Pm-3m SrTiO3(110) on P21/c SrNb2O6(010)
functional: r2SCAN+rVV10
work of separation W_sep: 2.05 J/m2
d_min (film–substrate): 2.00 Å
interface dipole barrier: 0.225 eV

NbGa3(001)/LaSF(001) stack
functional: r2SCAN+rVV10
remark: this method failed a lab check: work of separation
work of separation W_sep: 0.787 J/m2

HfB2(10-11)/ZnSe(110) stack
functional: r2SCAN+rVV10
d_min (film–substrate): 2.05 Å
interface dipole barrier: 0.352 eV

MgF2(100)/SrN2O6(110) stack
functional: r2SCAN+rVV10
work of separation W_sep: 0.583 J/m2
d_min (film–substrate): 2.06 Å
interface dipole barrier: 0.443 eV

I4/mcm Zr2Si(211) on Fm-3m LiF(100)
functional: r2SCAN+rVV10 with HSE06 band edges
remark: this method failed a lab check: a barrier's change between two metals on one substrate
n-type SBH: 4.59 eV
p-type SBH: 7.26 eV

Cu2O(110)/hexagonal BN(0001) stack
functional: r2SCAN+rVV10
work of separation W_sep: 0.649 J/m2
d_min (film–substrate): 2.09 Å
interface dipole barrier: 1.19 eV

cubic Hf3TaO (space group Pm-3m)
functional: r2SCAN meta-GGA
shear modulus: 91 GPa
Young's modulus of elasticity: 232 GPa

BaSnO3(100)/Ba3TiS5(001) stack
functional: r2SCAN+rVV10
work of separation W_sep: 1.25 J/m2
d_min (film–substrate): 2.33 Å
interface dipole barrier: 0.828 eV

NaMgAs(001) covered by TaN(11-20) (P-62m)
functional: r2SCAN+rVV10 with HSE06 band edges
remark: this method failed a lab check: a barrier's change between two metals on one substrate
n-type SBH: 1.69 eV
p-type SBH: 0.0701 eV

ZnGa2S4(100) covered by Au(111)
functional: r2SCAN+rVV10 with HSE06 band edges
remark: this method failed a lab check: a barrier's change between two metals on one substrate
n-type SBH: 1.88 eV
p-type SBH: 1.70 eV

CaF2(110)/SiS2(010) heterointerface
functional: r2SCAN+rVV10 with HSE06 band edges
valence band offset E_v(CaF2) − E_v(SiS2): -2.05 eV
conduction band offset E_c(CaF2) − E_c(SiS2): 3.57 eV

Re on InP(001)
functional: r2SCAN with HSE06 band edges
remark: this method failed a lab check: a barrier's change between two contacts on one III–V crystal; this method failed a lab check: a barrier's change between two nitrides or other such compounds on Si or Ge
n-type SBH: 0.334 eV
p-type SBH: 1.00 eV

CdCl2(0001)/Ba5Ta4O15(0001) heterointerface
functional: r2SCAN+rVV10 with HSE06 band edges
valence band offset E_v(CdCl2) − E_v(Ba5Ta4O15): -2.82 eV
conduction band offset E_c(CdCl2) − E_c(Ba5Ta4O15): -2.31 eV

Pd3S(001)/cubic ZnS(110) stack
functional: r2SCAN+rVV10
remark: this method failed a lab check: work of separation
work of separation W_sep: 1.14 J/m2

Na2S(110)/KBr(110) heterointerface
functional: r2SCAN+rVV10 with HSE06 band edges
valence band offset E_v(Na2S) − E_v(KBr): 1.61 eV
conduction band offset E_c(Na2S) − E_c(KBr): -0.317 eV

WC(11-20)/TaO2(101) stack, fit 3
functional: r2SCAN+rVV10
work of separation W_sep: 4.06 J/m2
d_min (film–substrate): 2.03 Å
CPD: 1.33 eV

khatyrkite (copper dialuminide)
functional: r2SCAN meta-GGA
work of adhesion to the (001) face of MgO calculated with the r²SCAN meta-GGA: 0.81 J/m2
r2SCAN interfacial energy with MgO(001): 1.62 J/m2
W_adh/(2γ_film) on MgO(001) calculated with r²SCAN: 0.30

Zr2Te (space group P-62m)
functional: r2SCAN meta-GGA
V/N: 22.6 Å³/atom

Mg(0001)/monolayer MoSSe (S side down)
functional: r2SCAN+rVV10 with HSE06 band edges
remark: this method failed a lab check: a barrier's change between two contacts, against spectra
n-type SBH: 0.275 eV
p-type SBH: 1.67 eV

Cr(110) in contact with Al-terminated Ti2AlN(0001)
functional: r2SCAN+rVV10
work of separation W_sep: 3.60 J/m2
work of adhesion (lesser of the work of separation and twice the metal surface energy): 3.60 J/m2
equilibrium contact angle: 81.4 °
separation between the metal and substrate slabs: 2.20 Å

KF(100)/CsF(100) heterointerface
functional: r2SCAN+rVV10 with HSE06 band edges
valence band offset E_v(KF) − E_v(CsF): -0.429 eV
conduction band offset E_c(KF) − E_c(CsF): 0.626 eV

AlSb(110)/SrCaSi(100) stack
functional: r2SCAN+rVV10
work of separation W_sep: 1.17 J/m2
d_min (film–substrate): 2.32 Å
interface dipole barrier: 2.47 eV

ZnF2(101)/WS2(0001) stack
functional: r2SCAN+rVV10
work of separation W_sep: 0.338 J/m2
d_min (film–substrate): 2.86 Å
interface dipole barrier: 0.444 eV

interface of In0.4375Ga0.5625As0.5625P0.4375 with In0.375Al0.375Ga0.25P, pseudomorphic on GaAs(001)
functional: HSE06 with spin–orbit coupling
conduction band offset E_c(In0.375Al0.375Ga0.25P) − E_c(In0.4375Ga0.5625As0.5625P0.4375): 0.283 eV
valence band offset E_v(In0.4375Ga0.5625As0.5625P0.4375) − E_v(In0.375Al0.375Ga0.25P): 0.543 eV
calculated energy gap of In0.4375Ga0.5625As0.5625P0.4375: 1.28 eV
calculated energy gap of In0.375Al0.375Ga0.25P: 2.11 eV